Calculated properties

| formula | symmetry | theory | result |
|---|---|---|---|
| AgPtAsS2 | No. 36 | r2SCAN | elastic constant (C44) 1.3 GPa; elastic constant (C55) 37.3 GPa; elastic constant (C66) 28.1 GPa |
| stannite Cu2ZnSiTe4 | - | r2SCAN+rVV10 and r2SCAN | elastic constant (C11) 83.6 GPa; elastic constant (C12) 47.5 GPa; elastic constant (C13) 48.6 GPa; elastic constant (C33) 83.4 GPa; elastic constant (C44) 38.3 GPa; elastic constant (C66) 37.2 GPa |
| C2H6N4O4PRb | No. 43 | r2SCAN+rVV10 and r2SCAN | elastic constant (C44) 11.8 GPa; elastic constant (C55) 13.4 GPa; elastic constant (C66) 24.6 GPa |
| AlPSe4 | No. 112 | r2SCAN+rVV10 and r2SCAN | elastic constant (C11) 58.5 GPa; elastic constant (C12) 2.4 GPa; elastic constant (C13) 12.5 GPa; elastic constant (C33) 19.0 GPa; elastic constant (C44) 11.7 GPa; elastic constant (C66) 2.6 GPa |
| C40 tungsten silicide | - | r2SCAN | elastic constant (C11) 466 GPa; elastic constant (C12) 83.1 GPa; elastic constant (C13) 150 GPa; elastic constant (C33) 449 GPa; elastic constant (C44) 156 GPa |
| lithium chromium diphosphate | No. 4 | r2SCAN+U and HSE06 | elastic constant (C44) 70.6 GPa; elastic constant (C55) 49.1 GPa; elastic constant (C66) 78.2 GPa; elastic constant (C15) -29.0 GPa; elastic constant (C25) -26.0 GPa; elastic constant (C35) -24.9 GPa |
| Ti2O2F3 | Cc | r2SCAN+U and HSE06 | elastic constant (C11) 236 GPa; elastic constant (C12) 68.7 GPa; elastic constant (C13) 51.3 GPa; elastic constant (C22) 167 GPa; elastic constant (C23) 85.2 GPa; elastic constant (C33) 173 GPa |
| thallous nitrite | No. 152 | r2SCAN | elastic constant (C11) 40.3 GPa; elastic constant (C12) 19.5 GPa; elastic constant (C13) 18.9 GPa; elastic constant (C33) 42.5 GPa; elastic constant (C44) 8.8 GPa; elastic constant (C14) 0.0 GPa |
| KAsSe2 | No. 9 | r2SCAN+rVV10 and r2SCAN | elastic constant (C11) 27.0 GPa; elastic constant (C12) 10.1 GPa; elastic constant (C13) 7.3 GPa; elastic constant (C22) 22.1 GPa; elastic constant (C23) 5.0 GPa; elastic constant (C33) 46.4 GPa |
| YNiSb | No. 216 | r2SCAN | elastic constant (C11) 205 GPa; elastic constant (C12) 44.9 GPa; elastic constant (C44) 51.2 GPa |
| scandium metaphosphate | No. 9 | r2SCAN | elastic constant (C44) 39.6 GPa; elastic constant (C55) 38.1 GPa; elastic constant (C66) 52.2 GPa; elastic constant (C15) -16.6 GPa; elastic constant (C25) -4.3 GPa; elastic constant (C35) -3.5 GPa |
| Cu2CdSiSeS3 | Cm | r2SCAN | elastic constant (C46) -0.4 GPa |
| Bi3InS6 | R3m | r2SCAN+rVV10 and r2SCAN | elastic constant (C11) 85.0 GPa; elastic constant (C12) 45.7 GPa; elastic constant (C13) 18.4 GPa; elastic constant (C33) 34.9 GPa; elastic constant (C44) 12.9 GPa; elastic constant (C14) 1.4 GPa |
| Cu2CrS4 | P-42m | r2SCAN+rVV10 and r2SCAN | elastic constant (C11) 119 GPa; elastic constant (C12) 18.2 GPa; elastic constant (C13) 9.3 GPa; elastic constant (C33) 34.2 GPa; elastic constant (C44) 8.3 GPa; elastic constant (C66) 19.9 GPa |
| stannous sulfide | No. 36 | r2SCAN+rVV10 and r2SCAN | elastic constant (C11) 81.7 GPa; elastic constant (C12) 16.9 GPa; elastic constant (C13) 33.6 GPa; elastic constant (C22) 52.3 GPa; elastic constant (C23) 10.1 GPa; elastic constant (C33) 37.6 GPa |
| LaMg2NbN4 | No. 31 | r2SCAN | elastic constant (C11) 197 GPa; elastic constant (C12) 110 GPa; elastic constant (C13) 107 GPa; elastic constant (C22) 131 GPa; elastic constant (C23) 74.7 GPa; elastic constant (C33) 165 GPa |
| RhSi3P3 | No. 4 | r2SCAN | elastic constant (C11) 281 GPa; elastic constant (C12) 38.8 GPa; elastic constant (C13) 70.0 GPa; elastic constant (C22) 299 GPa; elastic constant (C23) 53.7 GPa; elastic constant (C33) 285 GPa |
| HgZn2Te3 | Cc | r2SCAN+rVV10 and r2SCAN | elastic constant (C44) 17.8 GPa; elastic constant (C55) 17.6 GPa; elastic constant (C66) 23.2 GPa; elastic constant (C15) 7.5 GPa; elastic constant (C25) -7.3 GPa; elastic constant (C35) 0.3 GPa |
| ordered Ga0.75Al0.25N | No. 8 | r2SCAN | elastic constant (C46) -7.3 GPa |
| Zn2MnWN4 | No. 121 | r2SCAN and HSE06 | elastic constant (C11) 209 GPa; elastic constant (C12) 123 GPa; elastic constant (C13) 128 GPa; elastic constant (C33) 207 GPa; elastic constant (C44) 77.5 GPa; elastic constant (C66) 78.8 GPa |
| Mg2ZnS3 | No. 9 | r2SCAN | elastic constant (C46) -10.5 GPa |
| BaCo(CO3)F2 | No. 173 | r2SCAN+U and HSE06 | elastic constant (C11) 132 GPa; elastic constant (C12) 73.0 GPa; elastic constant (C13) 37.5 GPa; elastic constant (C33) 81.9 GPa; elastic constant (C44) 32.4 GPa |
| Bi2CuScS5 | Cmc21 | r2SCAN | elastic constant (C44) 26.5 GPa; elastic constant (C55) 24.7 GPa; elastic constant (C66) 15.3 GPa |
| Ca4GeSe5 | No. 79 | r2SCAN+rVV10 and r2SCAN | elastic constant (C16) -13.6 GPa |
| MgCdSi2As4 | I-4 | r2SCAN | elastic constant (C16) -0.8 GPa |
| lead tetraborate | No. 31 | r2SCAN | elastic constant (C44) 116 GPa; elastic constant (C55) 134 GPa; elastic constant (C66) 129 GPa |
| KNiP3O9 | No. 146 | r2SCAN+U and HSE06 | elastic constant (C11) 91.3 GPa; elastic constant (C12) 31.7 GPa; elastic constant (C13) 8.4 GPa; elastic constant (C33) 89.4 GPa; elastic constant (C44) 39.8 GPa; elastic constant (C14) 1.0 GPa |
| CsVO2(SeO3) | No. 4 | r2SCAN | elastic constant (C44) 17.8 GPa; elastic constant (C55) 13.1 GPa; elastic constant (C66) 11.6 GPa; elastic constant (C15) 3.7 GPa; elastic constant (C25) -2.1 GPa; elastic constant (C35) 1.4 GPa |
| SrCa3Hf4O12 | No. 6 | r2SCAN | elastic constant (C46) -1.1 GPa |
| CaBi2FeO6 | No. 146 | r2SCAN+U and HSE06 | elastic constant (C11) 194 GPa; elastic constant (C12) 122 GPa; elastic constant (C13) 72.7 GPa; elastic constant (C33) 132 GPa; elastic constant (C44) 44.8 GPa; elastic constant (C14) -3.9 GPa |
| Sr2(NO3)(OH)3 | P-62m | r2SCAN | elastic constant (C11) 98.3 GPa; elastic constant (C12) 52.7 GPa; elastic constant (C13) 32.3 GPa; elastic constant (C33) 116 GPa; elastic constant (C44) 11.3 GPa |
| Ba2Y3Si2O8F5 | Pba2 | r2SCAN | elastic constant (C11) 172 GPa; elastic constant (C12) 74.6 GPa; elastic constant (C13) 66.2 GPa; elastic constant (C22) 190 GPa; elastic constant (C23) 72.9 GPa; elastic constant (C33) 116 GPa |